MgHg3SSe3 in Pm was studied in DFT (PBEsol), where its elastic Debye temperature θ_D equals 158.9 K.
La2TeSeH2 in P-6m2 was studied in DFT (PBEsol), where its elastic Debye temperature θ_D equals 329.8 K.
RuNi5Nb4Ti2 in I4mm was studied in PET-OMat-S (machine-learned potential), where its elastic Debye temperature θ_D equals 323.7 K.
SnGe4Si in Imm2 was studied in MACE-MPA-0 (machine-learned potential), where its elastic Debye temperature θ_D equals 291.4 K.
Within DFT (PBEsol), Ir2Ti in Cmmm is found to have an elastic Debye temperature θ_D of 407.2 K.
Mg2Rb2PSb in P4mm was studied in DFT (PBEsol), where its elastic Debye temperature θ_D equals 231.8 K.
CaYZn4 in Immm was studied in DFT (PBEsol), where its elastic Debye temperature θ_D equals 313.6 K.
Within BEEF-vdW, YBaSe2F in P4/mmm is found to have an elastic Debye temperature θ_D of 273.8 K.
Ti4MgCaO8 in Amm2 was studied in HSE06 hybrid DFT, where its elastic Debye temperature θ_D equals 663.8 K.
Within WC, AuNa3Se2 in R-3c is found to have an elastic Debye temperature θ_D of 185.0 K.
SnLa2Se in P4/mmm was studied in DFT (PBEsol), where its elastic Debye temperature θ_D equals 234.1 K.
Within DFT (PBEsol), In3KBr4 in Cmmm is found to have an elastic Debye temperature θ_D of 128.4 K.
TiZrHf2O8 in Cmm2 was studied in DFT (PBEsol), where its elastic Debye temperature θ_D equals 551.9 K.
SnAl2GeSe3S in Cm was studied in PET-MAD-S 1.6 (machine-learned potential), where its elastic Debye temperature θ_D equals 242.5 K.
BiLa6PSe4 in C2/m was studied in DFT (PBEsol), where its elastic Debye temperature θ_D equals 253.6 K.
ScSr2 in R-3m was studied in HISS, where its elastic Debye temperature θ_D equals 147.0 K.
InPdAgLa in R3m was studied in DFT (PBEsol), where its elastic Debye temperature θ_D equals 203.9 K.
Within DFT (PBEsol), Sr2SiO4 in P2_1/m is found to have an elastic Debye temperature θ_D of 335.1 K.
Within DFT (PBEsol), CoKS2 in R3m is found to have an elastic Debye temperature θ_D of 425.9 K.
Within DFT (PBEsol), LaPdP in P-6m2 is found to have an elastic Debye temperature θ_D of 313.3 K.
GaIn3ScN5 in R3m was studied in HISS, where its elastic Debye temperature θ_D equals 450.9 K.
BiCa2Cl in R-3m was studied in optB88-vdW, where its elastic Debye temperature θ_D equals 177.1 K.
LiSb3O4Cl2 in Amm2 was studied in PBE0, where its elastic Debye temperature θ_D equals 299.4 K.
Within r2SCAN meta-GGA, Zr3Li in Cmcm is found to have an elastic Debye temperature θ_D of 230.9 K.
NiZrSi2 in P4mm was studied in PET-OMat-S (machine-learned potential), where its elastic Debye temperature θ_D equals 430.0 K.
Within DFT (PBEsol), Pt3AlMo4 in Amm2 is found to have an elastic Debye temperature θ_D of 371.6 K.
Within DFT (PBEsol), MoZrN2 in Amm2 is found to have an elastic Debye temperature θ_D of 705.2 K.
Within DFT (PBEsol), Al2PdHf in P4/mmm is found to have an elastic Debye temperature θ_D of 373.0 K.
HgBeMg2S4 in R3m was studied in DFT (PBEsol), where its elastic Debye temperature θ_D equals 265.8 K.
Within DFT (PBEsol), LaRbKSbSe4 in P2/m is found to have an elastic Debye temperature θ_D of 215.2 K.
BaSrAlTaO6 in F-43m was studied in PET-OMat-S (machine-learned potential), where its elastic Debye temperature θ_D equals 531.8 K.
Rh2TaMg in I4/mmm was studied in DFT (PBEsol), where its elastic Debye temperature θ_D equals 357.0 K.